Computed values

When an O atom (neighbours Ga at 1.89 Å (which has 4 O), Ga at 1.94 Å (5 O), Zn at 1.99 Å (3 O), Zn at 2.18 Å (4 O); 2.5 Å from the defect) at an O vacancy (charge 0; the missing O was bonded to 1 Ga and 3 Zn; nearest metals Zn at 1.5 Å, Ga at 1.7 Å, Zn at 1.8 Å, Zn at 2.5 Å and Ga at 3.3 Å) in amorphous ternary oxide containing gallium and zinc in a mole ratio of 1 to 1 (broadened by 1 eV, energy scale aligned to the experimental peak of ZnO) is calculated with LAK with a full core hole on r²SCAN geometries (remark: not checked against measurements; a learned potential made the glass), the O K-edge XANES peak height (absolute cross section, peak 1 of 3) is 1.12 Mb, the O K-edge XAS intensity at the top of peak 2 of 3 (as a cross section) is 0.86 Mb and the maximum cross-section of the 3rd of 3 peaks in the O K-edge absorption spectrum is 0.50 Mb. We ran r²SCAN ΔSCF on r²SCAN+rVV10 geometries on a C atom (in C10H8Mg; bonded to 2 C and Mg, and to 3 Ta of the surface; one of 2 alike) of reacted MgCp2 (split into C10H8Mg (on Ta) and 2 × H (on Ta)) on adsorbate-free Ta(110) (surface concentration Γ = 0.81 nm⁻²) (remark: not checked against measurements; other products may be lower) and found that its core-level C 1s binding-energy shift (relative to C bonded to H, 2 C and Mg in gaseous MgCp2, after adding the adsorbate-free surface's work function) is -1.44 eV, its initial-state part of the C 1s shift (relative to C bonded to H, 2 C and Mg in gaseous MgCp2, after adding the adsorbate-free surface's work function) is 1.56 eV and its final-state (screening) part of the C 1s shift (relative to C bonded to H, 2 C and Mg in gaseous MgCp2, after adding the adsorbate-free surface's work function) is -3.00 eV. We ran HSE06 on r²SCAN geometries on an O atom (bonded to 4 Zn at 1.91 to 2.03 Å) in amorphous ternary oxide containing gallium and zinc in a mole ratio of 1 to 5 (pristine structure from quench run 3) (remark: such values missed their lab check; a learned potential made the glass; the sign means little, as η is near 1) and found that its C_Q(¹⁷O) is -2.16 MHz. We ran rev-vdW-DF2 with HSE06 band edges on Cd at the Al position in ordered Ga0.5Al0.5Sb in P-4m2, no. 115 (ordered compound, μ_i set to the pure elements) (remark: not checked against measurements) and found that its defect formation enthalpy with the Fermi energy at midgap is 0.71 eV and its lowest-formation-energy charge state at midgap is -1 e. When the complex of substitutional Pt_Ni with off-centre N_Ni in nickel monosilicide in Pnma, no. 62 (MnP-type lattice, 96-site supercell, 3.27 Å apart on sites 2.69 Å apart, with 1 host neighbour(s) in common, N next to 3 Si and 1 Ni) is calculated with PBEsol on rescaled r²SCAN geometries (remark: not checked against measurements; may include binding to the vacancy beside N), the E_b (positive if bound) is -0.100 eV. We ran r²SCAN+rVV10 on an O vacancy with added F near the interface of amorphous Al2O3 on SnO(001) (1.1 Å into the amorphous Al2O3 from interface 1) (remark: one site in one model; one charge is only metastable; includes a wider rearrangement of the stack; the same calculation in HSE06 missed its lab check) and found that its +1/0 trap level above the SnO valence band edge is 1.56 eV, its +1/-1 trap level above the SnO valence band edge is 0.26 eV and its 0/-1 trap level above the SnO valence band edge is -1.04 eV. When diffusion of zinc along the Σ3 (111)[1-10] symmetrical tilt grain boundary in body-centered cubic molybdenum is calculated with DFT-PBEsol (remark: the same calculation in r2SCAN missed its lab check), the migration energy of the substitutional zinc–molybdenum vacancy complex along [1-10] is 1.36 eV, the migration energy of the substitutional zinc–molybdenum vacancy complex along [11-2] is 1.36 eV, the activation energy for migration of the Zn interstitial or interstitialcy along [1-10] is 1.60 eV and the activation energy for migration of the Zn interstitial or interstitialcy along [11-2] is 1.60 eV. When the gas-phase dissociation NbF5(SMe2) → NbF5 + Me2S is calculated with ωB97M-V//ωB97X-D3(BJ) (remark: not checked against measurements), the bond strength (BDE, 0 K) is 0.90 eV. When an O atom (of a hydroxyl; neighbours Ga at 1.87 Å (which has 4 O), In at 2.18 Å (6 O); H at 1.028 Å; 1.03 Å from the defect) at interstitial H (charge +1; as a hydroxyl; nearest metals Ga at 2.3 Å, Zn at 2.5 Å, Ga at 2.7 Å, In at 2.7 Å and Ga at 3.0 Å) in amorphous In-Ga-Zn oxide (In:Ga:Zn = 3:2:1) (1 eV broadening, energy scale calibrated to ZnO's measured peak) is calculated with r²SCAN with half a core hole (remark: not checked against measurements; a learned potential made the glass), the O K-edge XANES peak height (absolute cross section, peak 1 of 3) is 0.69 Mb, the O K-edge XAS intensity at the top of peak 2 of 3 (as a cross section) is 1.03 Mb and the maximum cross-section of the 3rd of 3 peaks in the O K-edge absorption spectrum is 1.54 Mb. When a pair made of a Cu interstitial defect and C at the O position in α-quartz silica (N↑ − N↓ equivalent to 2 μB at q = +1 and 1 μB at q = 0) is calculated with DFT (r2SCAN) (remark: the spin is unsure; such values missed their lab check), the relaxation energy in charge state +1, from the equilibrium geometry of charge state 0 is 1.04 eV and the relaxation energy in charge state 0, from the equilibrium geometry of charge state +1 is 1.35 eV. We ran ωB97X-D3(BJ) on the reactant complex of the gas-phase protolysis MoH2(EtCp)2 + HCOOH → MoH2(EtCp)(HCOO) + EtCpH (singlet; EtCpH: 1-ethylcyclopentadiene) and found that its distance between the H and C atoms that become bonded in the reaction is 2.79 Å and its Mayer bond order of the H–C bond formed in the reaction is 0.00. We ran DLPNO-CCSD(T)/CBS//B3LYP-D4 plus ωB97M-V/SMD solvation on the SiF3-N(SiH3)2 + H2O reaction in aqueous solution (Si–N cleavage, silicon nitride cluster model) (neat H₂O, associative path, 2 added explicit H₂O) (remark: this method missed its lab check) and found that its G_rel of the 3rd intermediate (adduct, T = 25 °C, zero at isolated reactants) is 29.8 kJ/mol, its Gibbs free energy change at 25 °C from the separated reactants to transition state 4 (in which 2 H transfers occur) is 55.3 kJ/mol, its ΔG of adduct intermediate IM4 with respect to the separate reactants at 25 °C is 16.1 kJ/mol, its ΔG of TS5 (Si–N cleavage) vs. separated reactants at 25 °C is 19.8 kJ/mol and its Gibbs free energy of the product complex relative to the separated reactants at 25 °C is -7.8 kJ/mol. We ran hybrid DFT (HSE06) on a pair made of Li at the Ga position and Hf at the Ga position in monoclinic gallium oxide (lowest-energy configuration for each charge state) (remark: the supercell may bias an open shell's anisotropy; not checked against measurements) and found that its ΔE^f (q = +1, E_F = E_v, hydrostatic, ΔV/V_0 = -1.5%) is 171 meV, its ΔE^f (q = +1, E_F = E_v, hydrostatic, ΔV/V_0 = +1.5%) is -175 meV, its change in defect formation energy at -2% biaxial strain in the (001) plane for charge state +1, with the Fermi level at the VBM is 332 meV, its change in defect formation energy at +2% biaxial strain in the (001) plane for charge state +1, with the Fermi level at the VBM is -311 meV, its ΔE_f (q = +1, E_F = E_VBM) at -1% strain under uniaxial stress along [100] is 57 meV and its ΔE_f (q = +1, E_F = E_VBM) at +1% strain under uniaxial stress along [100] is -56 meV. When the band of the symmetric C-H stretch of CH3 bonded to N (2 modes per cell) at the reacting site after the step SiMe3* → SiMe2* + Me* (earlier: SiMe3(NMe2) dissociates at its bond to NMe2) on adsorbate-free Al(111) (1.1 nm² supercell) is calculated with rev-vdW-DF2 (remark: the product may have lower forms), the bond length averaged over the stretching bonds is 1.106 Å. When a Ga atom (bonded to 4 O at 1.78 to 1.90 Å) in amorphous 1:4:1 indium-gallium-zinc oxide (pristine structure from quench run 4) is calculated with DFT (r2SCAN) (remark: such values missed their lab check; a learned potential made the glass; the sign means little, as η is near 1), the nuclear quadrupole coupling constant C_Q of ⁷¹Ga is -22.6 MHz and the asymmetry parameter of the nuclear quadrupole interaction is 0.94. We ran RPBE on r²SCAN geometries on dissolved Ga in ScAl in Pm-3m (rich limits set by the pure elements or spontaneous vacancies, ignoring other compounds) (remark: the same calculation in r2SCAN missed its lab check; this route is in doubt) and found that its activation energy for Sc-vacancy-mediated diffusion at equilibrium under Sc-rich conditions, referenced to the most stable site is 3.95 eV, its equilibrium activation energy for diffusion by the Al vacancy mechanism, relative to its most stable site (Sc-rich limit) is 2.72 eV, its equilibrium activation energy for diffusion by the Sc vacancy mechanism, relative to its most stable site (Al-rich limit) is 1.35 eV and its activation energy for Al-vacancy-mediated diffusion at equilibrium under Al-rich conditions, referenced to the most stable site is 3.58 eV. When the reaction O-H* + (O)2Ta(NtBu)(NEt2)* → (O)3Ta(NtBu)* + HNEt2 (later ligand exchange; following O-H* + Ta(NtBu)(NEt2)3 → O-Ta(NtBu)(NEt2)2* + HNEt2 and then O-H* + O-Ta(NtBu)(NEt2)2* → (O)2Ta(NtBu)(NEt2)* + HNEt2; the grafted Ta is bonded to two O and one OH of the surface) on hydroxylated α-Al2O3(0001), with 15.3 bridging OH per nm² (1.37 nm² cell) is calculated with r²SCAN+rVV10, the saddle-point distance R(H···N) of the bond formed in the reaction is 1.36 Å, the saddle-point distance R(O···H) of the bond broken in the reaction is 1.18 Å, the saddle-point distance R(Ta···N) of the bond broken in the reaction is 2.17 Å and the lower bound on the imaginary barrier frequency ω‡ is 983 cm^-1. When Os at the Ti position in tetragonal strontium titanate (charge -1, spin 1/2, about C4h symmetry) is calculated with r²SCAN on HSE06 geometries (remark: some of the distortion may be the host's own), the sum of O atomic spin populations is 0.32 electrons, the sum of Os atomic spin populations is 0.73 electrons, the sum of Sr atomic spin populations is 0.00 electrons and the sum of Ti atomic spin populations is -0.04 electrons. When Si on Hf's site next to Si on Hf's site in monoclinic HfO2 in P21/c (net spin 1 μB at charge -1 and 0 μB at charge -2) is calculated with DD-r²SCAN (remark: one charge is never the lowest (negative U); the host also self-traps holes; such values missed their lab check), the PL band width W(0 K) for hole capture by the -2 state is 0.62 eV. When a pair made of F at the O position and B at the Mg position in rock salt magnesium oxide (charge state +2, Cs symmetry) is calculated with DFT (r2SCAN), the mean B–O distance (defect B to 3 O neighbours) is 1.405 Å, the mean F–Mg distance (defect F to 3 Mg neighbours) is 2.112 Å and the net μ_spin is 0 μ_B. We ran optB88-vdW//rev-vdW-DF2 on CH3C(CH2)OH on the mixed aluminum/ruthenium-terminated RuAl (110) surface (remark: the same calculation in rev-vdW-DF2 missed its lab check) and found that its adsorption energy ΔE_ads (exothermic negative) is -1.31 eV and its formation energy taking CH4(g), H2O(g) and H2(g) as reference states is 2.00 eV. When the elementary step SiH3N(CH3)2* → N(CH3)2* + SiH3* over the Si termination of Mo3Si(110) in the presence of preadsorbed iodine (5.9 atoms/nm²) (1.35 nm² surface supercell) is calculated with r²SCAN+rVV10//rev-vdW-DF2 (remark: the same calculation in rev-vdW-DF2 missed its lab check on clean surfaces' barriers; the layer rearranges into a higher form than its reference, and a lower one may exist; it binds differently on the clean surface), the E_TS(covered) − E_TS(clean), both relative to the gas phase is 2.80 eV. When an ordered monolayer of the carboxylic acid C5H10O2 (R-COOH → RCOO* + H*, R = butyl, H* on a surface anion) on bare rutile SnO2(110) (2-molecule cell, 3.11 molecules/nm²) is calculated with BEEF-vdW on rev-vdW-DF2 geometries (remark: not checked against measurements; sensitive to the slab's thickness), the average reaction energy per adsorbate (uncoated surface and gas as reference, negative = favourable) is -2.27 eV. We ran transition-state theory on rev-vdW-DF2//r²SCAN+rVV10 on the reaction N-SiH(NMe2)2* + NH3 + NH3 → N-SiH(NH2)(NMe2)* + HNMe2 + NH3 (co-reactant's ligand exchange; following N-H* + SiH(NMe2)3 → N-SiH(NMe2)2* + HNMe2; the grafted Si is bonded to one NH of the surface) on β-phase Si3N4(0001) at coverages of 6.0 NH2 nm⁻² and 6.0 NH nm⁻² (1.50 nm² surface cell) (remark: r2SCAN+rVV10 missed its lab check on barriers) and found that its decadic logarithm of the unimolecular rate constant (s⁻¹) for reaction of the adsorbed complex at 100 °C is -10.0, its decadic logarithm of the unimolecular rate constant (s⁻¹) for reaction of the adsorbed complex at 200 °C is -6.0, its decadic logarithm of the unimolecular rate constant (s⁻¹) for reaction of the adsorbed complex at 300 °C is -3.5 and its decadic logarithm of the unimolecular rate constant (s⁻¹) for reaction of the adsorbed complex at 400 °C is -1.7.